Computed values

r2SCAN with spin–orbit coupling predicts that InCrTi2 (space group P4/mmm) has an orbital moments (spins along c, Ti) of -0.010 μB, an orbital moments (spins along c, Cr) of -0.004 μB and an orbital moments (spins along a, Cr) of -0.005 μB. r2SCAN with spin–orbit coupling gives Ni10ZrSc (space group Pmmm) an orbital moments (spins along c, Zr) of -0.006 μB. r2SCAN with spin–orbit coupling gives Fe4V2GeSi (space group P4/mmm) an orbital moments (spins along c, Fe) of 0.028 μB and an orbital moments (spins along [1 −1 0], Fe) of 0.028 μB. r2SCAN with spin–orbit coupling gives MoFeB2 (space group Amm2) an orbital moments (spins along b, Mo) of 0.003 μB and an orbital moments (spins along a, Mo) of 0.005 μB. r2SCAN with spin–orbit coupling predicts that Ti5MnFe4 (space group P4/mmm) has an orbital moments (spins along c, Mn) of 0.013 μB and an orbital moments (spins along a, Mn) of 0.013 μB. r2SCAN with spin–orbit coupling gives PtRh6Co (space group P4/mmm) an orbital moments (spins along c, Co) of 0.061 μB and an orbital moments (spins along a, Co) of 0.068 μB. r2SCAN with spin–orbit coupling predicts that VF3 (space group P21/c) has an orbital moments (spins along [1 0 −0.82], V) of -0.040 μB. r2SCAN with spin–orbit coupling predicts that Ti3CoCu2S8 (space group R-3m) has an orbital moments (spins along c, Co) of 0.007 μB and an orbital moments (spins along a, Co) of 0.029 μB. r2SCAN with spin–orbit coupling predicts that Cu7Pt4Rh (space group P-3m1) has an orbital moments (spins along a, Rh) of 0.050 μB. r2SCAN with spin–orbit coupling gives FeTa3Zr2 (space group P63/mmc) an orbital moments (spins along c, Zr) of -0.017 μB, an orbital moments (spins along c, Ta) of -0.019 μB, an orbital moments (spins along c, Fe) of 0.030 μB, an orbital moments (spins along a, Zr) of -0.028 μB, an orbital moments (spins along a, Ta) of -0.008 μB and an orbital moments (spins along a, Fe) of 0.036 μB. r2SCAN with spin–orbit coupling gives Pt6Pd5Fe (space group Immm) an orbital moments (spins along b, Fe) of 0.081 μB and an orbital moments (spins along a, Fe) of 0.090 μB. r2SCAN with spin–orbit coupling predicts that Pd7MnTe2 (space group I4/mmm) has an orbital moments (spins along c, Mn) of 0.015 μB and an orbital moments (spins along a, Mn) of 0.013 μB. r2SCAN with spin–orbit coupling gives Cu2Ni9Mn (space group P4/mmm) an orbital moments (spins along c, Mn) of 0.013 μB and an orbital moments (spins along a, Mn) of 0.014 μB. r2SCAN with spin–orbit coupling predicts that Pt3RhFe2 (space group Cmmm) has an orbital moments (spins along c, Fe) of 0.074 μB, an orbital moments (spins along c, Rh) of 0.057 μB, an orbital moments (spins along b, Fe) of 0.070 μB and an orbital moments (spins along b, Rh) of 0.043 μB. r2SCAN with spin–orbit coupling gives PdGd2BaO5 (space group P4/mbm) an orbital moments (spins along c, Gd) of 0.015 μB and an orbital moments (spins along a, Gd) of 0.016 μB. r2SCAN with spin–orbit coupling predicts that PtNiFe2 (space group I-4m2) has an orbital moments (spins along a, Ni) of 0.036 μB and an orbital moments (spins along a, Pt) of 0.113 μB. r2SCAN with spin–orbit coupling gives Mn2NiRhN (space group P4/mmm) an orbital moments (spins along c, Mn) of 0.009 μB and an orbital moments (spins along a, Mn) of 0.014 μB. r2SCAN with spin–orbit coupling predicts that LaMn2GeP (space group I4mm) has an orbital moments (spins along c, Mn) of 0.009 μB and an orbital moments (spins along a, Mn) of 0.013 μB. r2SCAN with spin–orbit coupling gives Ir8Co (space group I4/mmm) an orbital moments (spins along c, Co) of 0.064 μB and an orbital moments (spins along a, Co) of 0.055 μB. r2SCAN with spin–orbit coupling predicts that Zn2FeZr3 (space group Cmmm) has an orbital moments (spins along b, Fe) of 0.036 μB and an orbital moments (spins along c, Fe) of 0.036 μB. r2SCAN with spin–orbit coupling predicts that Zn4AuMn (space group P6/mmm) has an orbital moments (spins along c, Mn) of 0.012 μB and an orbital moments (spins along a, Mn) of 0.007 μB. r2SCAN with spin–orbit coupling predicts that FeMnGe (space group P-62m) has an orbital moments (spins along c, Mn) of 0.030 μB, an orbital moments (spins along a, Mn) of 0.017 μB and an orbital moments (spins along a, Fe) of 0.064 μB. r2SCAN with spin–orbit coupling predicts that Y2CoSi2 (space group C2/m) has an orbital moments (spins along [1 0 −0.22], Co) of 0.055 μB and an orbital moments (spins along [0.61 0 1], Co) of 0.044 μB. r2SCAN with spin–orbit coupling gives PdMnSc2C (space group P4/mmm) an orbital moments (spins along c, Mn) of 0.006 μB and an orbital moments (spins along b, Mn) of -0.001 μB. r2SCAN with spin–orbit coupling predicts that Sr2MnPt3Sn4 (space group P-4m2) has an orbital moments (spins along c, Mn) of 0.009 μB and an orbital moments (spins along a, Mn) of 0.007 μB. r2SCAN with spin–orbit coupling gives PdMnLi4O6 (space group C2) an orbital moments (spins along [0.38 0 1], Mn) of -0.013 μB and an orbital moments (spins along b, Mn) of -0.013 μB. r2SCAN with spin–orbit coupling gives Cr3InMn2Se8 (space group R-3m) an orbital moments (spins along c, Mn) of 0.012 μB, an orbital moments (spins along a, Mn) of 0.012 μB and an orbital moments (spins along a, Cr) of -0.003 μB. r2SCAN with spin–orbit coupling predicts that ZnCo3Sc4 (space group P4/mmm) has an orbital moments (spins along c, Sc) of -0.008 μB and an orbital moments (spins along a, Sc) of -0.007 μB. r2SCAN with spin–orbit coupling gives Fe2Se (space group Cmcm) an orbital moments (spins along c, Se) of -0.001 μB. r2SCAN with spin–orbit coupling predicts that AlFe8TaZr2 (space group R3m) has an orbital moments (spins along c, Ta) of 0.002 μB, an orbital moments (spins along c, Al) of -0.003 μB, an orbital moments (spins along a, Ta) of -0.013 μB and an orbital moments (spins along a, Al) of -0.003 μB. r2SCAN with spin–orbit coupling gives Pd12MnMg3 (space group P4/mmm) an orbital moments (spins along c, Mn) of 0.014 μB and an orbital moments (spins along a, Mn) of 0.014 μB. r2SCAN with spin–orbit coupling gives Al2MnCr (space group P4mm) an orbital moments (spins along c, Cr) of -0.005 μB, an orbital moments (spins along c, Mn) of 0.016 μB, an orbital moments (spins along a, Cr) of -0.001 μB and an orbital moments (spins along a, Mn) of 0.014 μB.